Cd3Mn2SeTe4 (I-4m2)
functional: HSE
remark: not the ground state
computed VBM–CBM gap: 1.48 eV

Cu2LaMgP2 (P-3m1)
functional: PET-OMat-S (machine-learned potential)
volume: 17.4 Å³/atom

1T-PtTe2, +0.5% axial strain in the [11-20] direction
functional: HSE
DOS within ~0.2 eV of EF: 0.312 states/eV per atom
Fermi velocity averaged over the Fermi surface: 5.392 10⁵ m/s
strain-induced change in total energy: 0.240 meV per atom
tension-positive uniaxial stress: 0.602 GPa

PtPdSr2H8 (C2/m)
functional: RPA@r2SCAN
formation energy from the elements: -0.46 eV atom⁻¹

ordered Cu2MgSi0.5Ge0.5S4 (Pm)
functional: GGA-PBEsol
remark: without LO-TO splitting
highest-frequency Γ mode without LO–TO splitting: 499 cm^-1

2H-BaNiO3 (P63/mmc), -1.5% biaxial strain in the (10-10) plane
functional: TM
computed VBM–CBM gap: 1.45 eV

PbZnP2 (I-42d), (001) biaxial strain, ε = +2%
functional: PET-OMat-S+D3(BJ) (machine-learned potential)
volume: 24.0 Å³/atom

Ag3ScY2 (P4/mmm)
functional: HSE
DOS within ~0.2 eV of EF: 0.544 states/eV per atom